Task: estimate the PBEsol result for AuCu2GaS4 [I-42m].
Answer: atomic volume 19.0 Å3/atom

Task: estimate the MACE-MPA-0 (machine-learned potential) result for KLaZr2O6 [Amm2].
Answer: atomic volume 14.7 Å3/atom